PbSnSeTe (R-3m), Br on the Te site (next to 6 Sn), 1 in 8; PET-OMAD-S (machine-learned potential); substitution energy E_sub -0.43 eV
Sc3Co2RhPt6 (C2/m); MACE-MPA-0 (machine-learned potential); shear sound speed (polycrystalline) 2.490 km/s; Debye temperature derived from elastic moduli 332.7 K
cinnabar-type mercuric selenide, Mn on the Hg site, 1 in 12; HSE06; calculated largest gap near EF 1.273 eV; calculated HOMO-LUMO gap 1.273 eV; total magnetization of the cell 5 μ_B; largest on-site spin moment 4.532 μ_B; vs experiment: undoped HgSe (F-43m): band gap = 0.0 eV (zero-gap material)
CuInHfSe4 (Imma), neutral Se vacancy (next to 1 Cu, 1 Hf and 2 In), 28-atom cell; PBEsol; calculated HOMO-LUMO gap 0.000 eV
Sr2FeTaO6 (Fm-3m), neutral H interstitial, 30-atom cell; r2SCAN (remark: not the ground state); total magnetization of the cell 14 μ_B; largest on-site spin moment 4.057 μ_B
CdPbAsSb (Cm); r2SCAN; volume 33.0 A^3/atom
cubic hafnium pyrovanadate (Pa-3), Zr on the vanadium site, 1 in 8; SCAN+rVV10; total magnetization of the cell 1 μ_B; largest on-site spin moment 0.113 μ_B
(110)-oriented Ti3Ru surface (P4/mmm), 6.4 Å film; HSE03; work function 4.25 eV
Mo3S5Te, neutral S vacancy (site 4 of 5) in a sheet, 27-atom cell; HSEsol (remark: doubtful); electron affinity 3.96 eV
WC-type zirconium monotelluride, Cd on the Zr site, 1 in 18; PBEsol; substitution energy E_sub 2.88 eV
MgNi2Si2 (I4/mmm), Zn on the Si site, 1 in 10; r²SCAN+rVV10; density of states N(E) averaged over approximately EF ± 0.4 eV 0.446 states/eV per atom
Cs2H2SSe (P-1); r2SCAN; ΔEf -0.89 eV atom⁻¹
SrCeN2 (R-3m), neutral vacancy on the Sr sublattice, 28-atom cell; PBEsol; calculated largest gap near EF 1.214 eV; calculated HOMO-LUMO gap 0.000 eV
Sc2CrIr5B2 (P4/mbm), Ga substituting for B, 1 in 8; AM05 (remark: doubtful: it includes the strain energy of another functional's geometry); substitution energy E_sub 1.52 eV
ferroelectric LiTaO3 (R3c), Nb substituting for Li, 1 in 8; B3LYP; calculated largest gap near EF 3.209 eV; calculated HOMO-LUMO gap 1.538 eV; total magnetization of the cell 2 μ_B; largest on-site spin moment 0.884 μ_B; vs experiment: undoped LiTaO3 (R3c): band gap = 4.7 eV
Co2HfSi2 (I4/mmm), Nb on the Si site, 1 in 10; SevenNet-0 (machine-learned potential); substitution energy E_sub 2.57 eV
(010)-oriented NaLiTe surface (Pnma), 9.1 Å film; PBEsol; electron affinity 2.50 eV
ordered Sr0.75Ca0.25PdAg (Pmm2); PET-OMat-S (machine-learned potential); incompressibility 64 GPa
Mg2VI6 (P-31m), neutral F at an interstitial site, 27-atom cell; HSE06+D3(BJ) (remark: doubtful); calculated largest gap near EF 0.923 eV
monoclinic indium niobate, S on the O site (next to 1 Nb), 1 in 16; HSE06; lattice parameter a 4.956 Å; b lattice parameter 5.913 Å; lattice constant c 5.175 Å; d_avg (doped site to nearest atom) 2.378 Å; change in average atomic volume 5.088 %
Pt2Si3 (P63/mmc), Bi substituting for Si (6-fold site), 2.38% Bi; HSE06; density of states N(E) averaged over approximately EF ± 0.4 eV 0.223 states/eV per atom
EuCu2Si2 (I4/mmm); OFR2; density of states N(E) averaged over approximately EF ± 0.2 eV 1.216 states/eV per atom; spin polarization ratio near the Fermi energy 74.50 %; largest on-site spin moment 6.214 μ_B
LiSr3NbO6 (R-3c), Na on the Li site, 1 in 4; mBEEF (remark: doubtful: it includes the strain energy of another functional's geometry); substitution energy E_sub 0.39 eV
LaAg4Zn8 (C2/m), neutral Ag vacancy (site 1 of 2), 26-atom cell, from the pure elements; HSE06 (remark: doubtful: it includes the strain energy of another functional's geometry); energy of formation 0.57 eV